Simulation summary

Task: estimate the PBEsol result for trigonal AlB3N4 [P3m1, trigonal].
Answer: static dielectric constant 8.5

Q: What does PBE+D3(BJ) give for trigonal Ga3InS2Se2 [P3m1, trigonal] (pressure: 6 GPa) (remark: doubtful)?
A: The static dielectric constant is 10.5.

Q: What does PBE+D3(BJ) give for 1T-HfS2 [P-3m1] (-3% biaxial strain in the (0001) plane)?
A: The static dielectric constant is 33.3.
Experimentally, unstrained HfS2 (CdI2 type, P-3m1) has a static permittivity of 20.5 (in the basal plane, 298 K, infrared reflectance).

Task: estimate the PBEsol result for rhombohedral CaGa2O6Sn [R-3, rhombohedral] (pressure: 3 GPa).
Answer: static dielectric constant 10.5